Simulation summary

Within PBEsol, Mg<sub>2</sub>As<sub>2</sub>O<sub>7</sub> in C2/m, no. 12 (constrained to the Mg<sub>2</sub>Ta<sub>2</sub>O<sub>7</sub> lattice) is found to have a mean electron mass of 0.36 m_e.